{"formula": "trigonal PtTe₂(0001)/tetragonal InGaP₂(100) [zincblende (110)]", "xc": "r2SCAN+rVV10", "remark": "this method failed a lab check: work of separation", "work of separation [J/m²]": 0.337}